Calculated properties

[r²SCAN + T-matrix and Boltzmann transport] alpha-Ga2O3 in R-3c, rhombohedral, W_Ga, charge +3, no free-carrier scattering, 1e20 defects/cm³ (remark: this method missed its lab check on dopants that give free carriers; the defect's scattering is probably a little low): mean defect scattering rate of 1.5 THz phonons = 6.0 ns⁻¹, mean defect scattering rate of 2 THz phonons = 35 ns⁻¹, mean defect scattering rate of 3 THz phonons = 220 ns⁻¹, mean defect scattering rate of 4 THz phonons = 130 ns⁻¹, mean defect scattering rate of 6 THz phonons = 150 ns⁻¹, mean defect scattering rate of 8 THz phonons = 150 ns⁻¹
[r²SCAN + T-matrix and Boltzmann transport] 3C-SiC in F-43m, cubic, Mg_C, neutral, Mg relaxed off the site, like an interstitial beside a vacancy, 1e20 defects/cm³ (remark: this method missed its lab check): mean defect scattering rate of 2 THz phonons = 0.75 ns⁻¹, mean defect scattering rate of 3 THz phonons = 5.4 ns⁻¹, mean defect scattering rate of 4 THz phonons = 33 ns⁻¹, mean defect scattering rate of 6 THz phonons = 310 ns⁻¹, mean defect scattering rate of 8 THz phonons = 230 ns⁻¹, mean defect scattering rate of 12 THz phonons = 210 ns⁻¹
[HSE06 (partly with r²SCAN force constants) + T-matrix and Boltzmann transport] ZnInGaO4 in R3m, Ca on Zn's site, ordered model, neutral, 1e20 defects/cm³ (remark: the same calculation in r2SCAN missed its lab check; the real, disordered material conducts heat much less well): mean defect scattering rate of 0.5 THz phonons = 0.028 ns⁻¹, mean defect scattering rate of 1 THz phonons = 0.42 ns⁻¹, mean defect scattering rate of 1.5 THz phonons = 3.2 ns⁻¹